DFT results

## Nb2RhV in #40
hybrid DFT (HSE06) results
near-Fermi-level density of states (DOS, window half-width ≈ 0.2 eV): 0.401 states/eV per atom

## IrNb6Pt in #200
hybrid DFT (HSE06) results
remark: doubtful: it includes the strain energy of another functional's geometry
mixing energy relative to Nb3Pt and Nb3Ir in the Pm-3n structure: 0.951 meV atom⁻¹